Calculations on CuGeSr in P63/mmc, no. 194 with optB88-vdW yield a formation energy from the elements of -0.46 eV per atom.
Calculations on IrNiSi in P42/mmc, no. 131 with GAM yield a formation energy from the elements of -0.56 eV per atom.
With MACE-MPA-0+D3(BJ) (machine-learned potential), we obtain for Ca5OSe4 in I-4m2, no. 119 a formation energy from the elements of -2.02 eV per atom.
With r²SCAN+D4, we obtain for AlGa2In2Sb5 in I-4m2, no. 119 (remark: doubtful: it includes the strain energy of another functional's geometry) a formation energy from the elements of -0.20 eV per atom.
Calculations on Al2NP in R3m with r²SCAN+rVV10 yield a formation energy from the elements of -0.85 eV per atom.
Calculations on Co2IrRuSc2 in C2/m, no. 12 with GGA-PBEsol yield a formation energy from the elements of -0.49 eV per atom.
Calculations on Hf2Zr2Se5Te3 in Pm with HSE06+D3(BJ) yield a formation energy from the elements of -1.33 eV per atom.
With HSE, we obtain for Mo2Nb2W in I4/mmm, no. 139 (remark: doubtful: it includes the strain energy of another functional's geometry) a formation energy from the elements of -0.09 eV per atom.
Calculations on Ga2LaLuZr in I-4m2, no. 119 with r²SCAN-L yield a formation energy from the elements of -0.45 eV per atom.
With GGA-PBEsol, we obtain for CaO2Sr in P4/mmm, no. 123 a formation energy from the elements of -2.88 eV per atom.
With GGA-PBEsol, we obtain for Hf2TiIr9 in P-3m1 a formation energy from the elements of -0.78 eV per atom.
With r²SCAN, we obtain for C4MoSi3 in P3m1, no. 156 a formation energy from the elements of -0.06 eV per atom.
With MS-PBEl, we obtain for Pb3PtS7Te in R3m, no. 160 a formation energy from the elements of -0.08 eV per atom.
With GGA-PBEsol, we obtain for FeGaLa6O2 in Fm-3m, no. 225 (remark: not the ground state) a formation energy from the elements of -1.15 eV per atom.
With r²SCAN, we obtain for BaGaSrZn in R3m, no. 160 a formation energy from the elements of -0.34 eV per atom.
Calculations on Ru2PtGa4 in I4/mmm with rev-vdW-DF2 (remark: doubtful: it includes the strain energy of another functional's geometry) yield a formation energy from the elements of -0.30 eV per atom.
With vdW-DF3-opt1, we obtain for Li2AuAs in P63/mmc a formation energy from the elements of -0.57 eV per atom.
With GGA-PBEsol, we obtain for Ba5Mg in P4/mmm, no. 123 a formation energy from the elements of -0.01 eV per atom.
With HSE, we obtain for LiNaRb2Se4Zn2 in C222, no. 21 a formation energy from the elements of -1.12 eV per atom.
With PET-OMAD-S (machine-learned potential), we obtain for GaPt2SrZn in I-4m2, no. 119 a formation energy from the elements of -0.72 eV per atom.
Calculations on Al3Bi3Cd2Te3Zn in Cm, no. 8 with LDA (remark: doubtful: it includes the strain energy of another functional's geometry) yield a formation energy from the elements of -0.13 eV per atom.
Calculations on AgCd2GaS4 in I-42m, no. 121 with r²SCAN yield a formation energy from the elements of -0.74 eV per atom.
With HSE, we obtain for B3InP2Sb2 in Cmm2, no. 35 (remark: doubtful: it includes the strain energy of another functional's geometry) a formation energy from the elements of 0.34 eV per atom.
With GGA-PBEsol, we obtain for Cs2LiSb in F-43m, no. 216 a formation energy from the elements of -0.34 eV per atom.